| Compound | Space group | System | Functional | Magnetization M [Bohr magnetons per atom] |
|---|---|---|---|---|
| CeTi₂Ga₂Sb | #99 | at 2 GPa | PBEsol | 0.12 |